Relaxed structures from a DFT study of the etch step (*Ge)GeF3 + HF(g) → *GeH + GeF4(g) (HF breaking the last Ge-Ge back bond) on Ge(111), with one H on each top Ge atom

They can include metastable forms, forms that only their symmetry keeps from distorting, and reference structures, such as a clean host or a free molecule. Many lattices were held, and may come from another functional. Learned potentials proposed many of the starting structures, and made any amorphous part.

A slab (4 F, 55 Ge and 18 H atoms), relaxed in r2SCAN+rVV10 with the first 27 atoms held:
77
Lattice="11.9997 0 0 -5.9999 10.3921 0 0 0 27.5" pbc="T T F"
H 0 0 6
H 4 0 6
H 8 0 6
H -2 3.464 6
H 2 3.464 6
H 6 3.464 6
H -4 6.928 6
H 0 6.928 6
H 4 6.928 6
Ge 0 0 7.541
Ge 4 0 7.541
Ge 8 0 7.541
Ge -2 3.464 7.541
Ge 2 3.464 7.541
Ge 6 3.464 7.541
Ge -4 6.928 7.541
Ge 0 6.928 7.541
Ge 4 6.928 7.541
Ge 0 2.309 8.358
Ge 4 2.309 8.358
Ge 8 2.309 8.358
Ge -2 5.773 8.358
Ge 2 5.773 8.358
Ge 6 5.773 8.358
Ge -4 9.237 8.358
Ge 0 9.237 8.358
Ge 4 9.237 8.358
Ge -0.005 2.305 10.796
Ge 4 2.308 10.792
Ge 8.008 2.305 10.797
Ge -1.998 5.774 10.791
Ge 2 5.769 10.799
Ge 6 5.77 10.8
Ge -3.993 9.236 10.791
Ge -0.005 9.236 10.791
Ge 4.001 9.243 10.798
Ge 2.001 1.153 11.6
Ge 6.003 1.153 11.601
Ge 10.002 1.152 11.642
Ge -0.001 4.615 11.61
Ge 4.001 4.613 11.629
Ge 8.006 4.616 11.608
Ge -1.997 8.078 11.619
Ge 2 8.082 11.603
Ge 6.004 8.083 11.604
Ge 1.999 1.144 14.035
Ge 6.008 1.125 14.039
Ge -0.001 4.617 14.049
Ge 8.02 4.625 14.049
Ge 1.98 8.09 14.047
Ge 6.021 8.094 14.048
Ge 10.005 1.147 14.092
Ge 3.988 4.567 14.086
Ge -1.998 8.08 14.062
Ge 3.999 0 14.836
Ge 6.033 3.439 14.809
Ge 4.001 6.911 14.76
Ge 0.015 0.001 14.863
Ge 1.971 3.436 14.858
Ge -1.991 3.462 14.855
Ge -3.996 6.925 14.859
Ge 0 6.918 14.856
Ge 2.003 10.386 14.868
H 0.087 0.008 16.402
H 4.005 0.009 16.385
H 7.94 0 16.408
H 1.935 3.412 16.399
H 6.1 3.411 16.375
H -1.986 3.482 16.403
H 0.02 6.922 16.402
H 7.998 6.925 16.405
Ge 4.04 7.302 17.152
H 4.89 4.224 17.316
F 4.063 9.044 17.298
F 4.033 4.566 17.452
F 5.482 6.871 18.012
F 2.699 6.904 18.158

A slab (4 F, 55 Ge and 18 H atoms), relaxed in r2SCAN+rVV10 with the first 27 atoms held:
77
Lattice="11.9997 0 0 -5.9999 10.3921 0 0 0 27.5" pbc="T T F"
H 0 0 6
H 4 0 6
H 8 0 6
H -2 3.464 6
H 2 3.464 6
H 6 3.464 6
H -4 6.928 6
H 0 6.928 6
H 4 6.928 6
Ge 0 0 7.541
Ge 4 0 7.541
Ge 8 0 7.541
Ge -2 3.464 7.541
Ge 2 3.464 7.541
Ge 6 3.464 7.541
Ge -4 6.928 7.541
Ge 0 6.928 7.541
Ge 4 6.928 7.541
Ge 0 2.309 8.358
Ge 4 2.309 8.358
Ge 8 2.309 8.358
Ge -2 5.773 8.358
Ge 2 5.773 8.358
Ge 6 5.773 8.358
Ge -4 9.237 8.358
Ge 0 9.237 8.358
Ge 4 9.237 8.358
Ge -0.004 2.308 10.797
Ge 4.002 2.301 10.791
Ge 8.004 2.309 10.799
Ge -2.001 5.773 10.795
Ge 1.996 5.772 10.793
Ge 6.006 5.776 10.797
Ge -4 9.238 10.796
Ge -0.005 9.242 10.791
Ge 4.004 9.242 10.799
Ge 2 1.155 11.612
Ge 6.005 1.155 11.62
Ge 10.001 1.154 11.634
Ge -0.001 4.616 11.614
Ge 4.002 4.613 11.591
Ge 8.003 4.617 11.621
Ge -1.999 8.081 11.612
Ge 1.998 8.086 11.594
Ge 6.002 8.083 11.627
Ge 4.001 4.586 14.029
Ge 1.976 8.094 14.032
Ge 2.002 1.152 14.053
Ge 6.002 1.154 14.065
Ge 10.001 1.154 14.081
Ge -0.001 4.617 14.058
Ge 8.003 4.619 14.066
Ge -2.001 8.085 14.053
Ge 6.013 8.087 14.08
Ge 3.982 6.911 14.735
Ge 1.999 3.46 14.842
Ge -0.002 6.926 14.84
Ge -1.998 10.391 14.847
Ge 0.007 0.005 14.861
Ge -1.998 3.465 14.859
Ge 6.004 3.464 14.852
Ge -3.987 6.924 14.858
Ge 2.001 10.388 14.858
H 3.881 6.843 16.287
H 0.045 0.024 16.406
H -1.992 3.474 16.409
H 2.022 3.472 16.391
H 5.984 3.475 16.4
H -3.949 6.932 16.403
H 0.021 6.935 16.388
H -1.997 10.389 16.396
H 1.992 10.36 16.406
F 5.796 6.311 17.692
F 4.366 8.797 17.67
Ge 4.523 7.239 18.347
F 3.051 6.394 18.479
F 5.005 7.532 19.952

A slab (4 F, 55 Ge and 18 H atoms), relaxed in r2SCAN+rVV10 with the first 27 atoms held:
77
Lattice="11.9997 0 0 -5.9999 10.3921 0 0 0 27.5" pbc="T T F"
H 0 0 6
H 4 0 6
H 8 0 6
H -2 3.464 6
H 2 3.464 6
H 6 3.464 6
H -4 6.928 6
H 0 6.928 6
H 4 6.928 6
Ge 0 0 7.541
Ge 4 0 7.541
Ge 8 0 7.541
Ge -2 3.464 7.541
Ge 2 3.464 7.541
Ge 6 3.464 7.541
Ge -4 6.928 7.541
Ge 0 6.928 7.541
Ge 4 6.928 7.541
Ge 0 2.309 8.358
Ge 4 2.309 8.358
Ge 8 2.309 8.358
Ge -2 5.773 8.358
Ge 2 5.773 8.358
Ge 6 5.773 8.358
Ge -4 9.237 8.358
Ge 0 9.237 8.358
Ge 4 9.237 8.358
Ge 0.006 2.306 10.786
Ge 4.004 2.302 10.797
Ge 7.996 2.306 10.796
Ge -2.002 5.777 10.796
Ge 1.996 5.777 10.794
Ge 6.003 5.77 10.795
Ge -3.99 9.238 10.797
Ge -0.011 9.244 10.798
Ge 3.999 9.237 10.794
Ge 2.003 1.154 11.619
Ge 6.003 1.154 11.644
Ge 10.006 1.157 11.594
Ge 0 4.612 11.595
Ge 3.998 4.614 11.603
Ge 8.003 4.615 11.613
Ge -1.997 8.079 11.641
Ge 1.992 8.089 11.606
Ge 6.006 8.083 11.601
Ge 10.011 1.158 14.025
Ge 0.005 4.608 14.028
Ge 4.002 4.572 14.05
Ge 6.045 8.108 14.047
Ge 2.016 1.149 14.062
Ge 6.002 1.149 14.096
Ge 8.007 4.615 14.054
Ge -1.994 8.083 14.093
Ge 1.953 8.112 14.054
Ge 3.999 6.934 14.684
Ge 0.003 0.018 14.848
Ge -1.988 3.458 14.829
Ge 8.031 0.023 14.857
Ge 1.99 3.457 14.855
Ge 6.017 3.464 14.866
Ge -3.991 6.913 14.865
Ge -0.003 6.892 14.857
Ge -1.995 10.389 14.887
H 3.973 0.014 16.429
H 11.988 0 16.394
H 8.125 0.051 16.395
H -1.975 3.448 16.377
H 1.997 3.477 16.401
H 6.004 3.494 16.412
H 0.019 6.799 16.395
H 7.975 6.909 16.411
Ge 3.921 6.992 17.112
F 0.226 9.113 17.437
H 1.017 8.648 17.63
F 2.487 7.788 17.766
F 3.868 5.47 17.929
F 5.184 7.855 17.918

A slab (4 F, 55 Ge and 18 H atoms), relaxed in r2SCAN+rVV10 with the first 27 atoms held:
77
Lattice="11.9997 0 0 -5.9999 10.3921 0 0 0 27.5" pbc="T T F"
H 0 0 6
H 4 0 6
H 8 0 6
H -2 3.464 6
H 2 3.464 6
H 6 3.464 6
H -4 6.928 6
H 0 6.928 6
H 4 6.928 6
Ge 0 0 7.541
Ge 4 0 7.541
Ge 8 0 7.541
Ge -2 3.464 7.541
Ge 2 3.464 7.541
Ge 6 3.464 7.541
Ge -4 6.928 7.541
Ge 0 6.928 7.541
Ge 4 6.928 7.541
Ge 0 2.309 8.358
Ge 4 2.309 8.358
Ge 8 2.309 8.358
Ge -2 5.773 8.358
Ge 2 5.773 8.358
Ge 6 5.773 8.358
Ge -4 9.237 8.358
Ge 0 9.237 8.358
Ge 4 9.237 8.358
Ge 0.003 2.308 10.799
Ge 4.001 2.301 10.797
Ge 8.002 2.304 10.798
Ge -1.999 5.77 10.787
Ge 2.002 5.771 10.795
Ge 6.003 5.767 10.795
Ge -3.999 9.245 10.794
Ge -0.004 9.244 10.794
Ge 4 9.242 10.796
Ge 2.001 1.156 11.636
Ge 6.003 1.155 11.634
Ge 10.005 1.155 11.628
Ge 0.001 4.619 11.609
Ge 4.002 4.608 11.611
Ge 8.006 4.615 11.607
Ge -2.001 8.077 11.6
Ge 1.996 8.084 11.598
Ge 6.005 8.081 11.598
Ge 0.002 4.611 14.048
Ge 8.007 4.61 14.045
Ge -1.997 8.054 14.039
Ge 1.97 8.095 14.039
Ge 6.039 8.096 14.039
Ge 1.993 1.159 14.087
Ge 6.009 1.158 14.085
Ge 10.002 1.154 14.075
Ge 4.005 4.564 14.058
Ge 4.006 6.917 14.7
Ge -1.997 10.362 14.81
Ge -1.995 3.466 14.854
Ge 1.987 3.469 14.878
Ge 6.026 3.468 14.875
Ge 0.001 6.912 14.853
Ge 8.009 6.908 14.853
Ge 2.009 10.388 14.867
Ge 5.996 10.388 14.871
H -1.993 3.475 16.401
H 1.956 3.51 16.418
H 6.066 3.511 16.413
H -3.992 6.923 16.399
H 0.007 6.928 16.399
H -1.993 10.257 16.373
H 2.007 10.36 16.412
H 6.002 10.358 16.416
Ge 4.024 6.972 17.111
H 4.012 1.311 17.226
F 4.019 2.226 17.404
F 5.425 6.269 17.847
F 3.987 8.582 17.755
F 2.688 6.188 17.882

A slab (4 F, 55 Ge and 18 H atoms), relaxed in r2SCAN+rVV10 with the first 27 atoms held:
77
Lattice="11.9997 0 0 -5.9999 10.3921 0 0 0 27.5" pbc="T T F"
H 0 0 6
H 4 0 6
H 8 0 6
H -2 3.464 6
H 2 3.464 6
H 6 3.464 6
H -4 6.928 6
H 0 6.928 6
H 4 6.928 6
Ge 0 0 7.541
Ge 4 0 7.541
Ge 8 0 7.541
Ge -2 3.464 7.541
Ge 2 3.464 7.541
Ge 6 3.464 7.541
Ge -4 6.928 7.541
Ge 0 6.928 7.541
Ge 4 6.928 7.541
Ge 0 2.309 8.358
Ge 4 2.309 8.358
Ge 8 2.309 8.358
Ge -2 5.773 8.358
Ge 2 5.773 8.358
Ge 6 5.773 8.358
Ge -4 9.237 8.358
Ge 0 9.237 8.358
Ge 4 9.237 8.358
Ge 0.004 2.308 10.797
Ge 3.997 2.301 10.796
Ge 7.994 2.303 10.788
Ge -1.997 5.776 10.795
Ge 1.996 5.772 10.795
Ge 6.005 5.773 10.794
Ge -3.987 9.245 10.797
Ge -0.007 9.239 10.796
Ge 4.005 9.239 10.794
Ge 1.999 1.156 11.641
Ge 6 1.152 11.624
Ge 9.997 1.157 11.601
Ge 0 4.616 11.619
Ge 4.002 4.614 11.597
Ge 8.006 4.61 11.596
Ge -1.997 8.08 11.637
Ge 2 8.085 11.598
Ge 6.014 8.086 11.605
Ge 9.997 1.157 14.034
Ge 4.008 4.57 14.04
Ge 8.007 4.61 14.028
Ge 1.969 8.106 14.042
Ge 5.994 1.146 14.067
Ge 2.002 1.152 14.092
Ge 0 4.617 14.061
Ge -1.997 8.086 14.086
Ge 6.057 8.108 14.053
Ge 4.016 6.928 14.681
Ge 6.023 3.457 14.848
Ge 9.999 3.459 14.84
Ge 4.003 -0.001 14.881
Ge 8.008 0.011 14.852
Ge 11.982 0.019 14.861
Ge 1.997 3.467 14.865
Ge -3.981 6.894 14.855
Ge 0.003 6.92 14.862
H 4.029 0.005 16.424
H 11.903 0.037 16.4
H 2.023 3.502 16.41
H 6.015 3.48 16.395
H 9.99 3.453 16.387
H 8.008 6.81 16.393
H 0.046 6.921 16.408
H 2.024 10.382 16.398
Ge 4.053 6.941 17.108
F -4.298 9.057 17.552
H 6.924 8.562 17.724
F 5.511 7.629 17.826
F 3.979 5.403 17.893
F 2.817 7.867 17.885
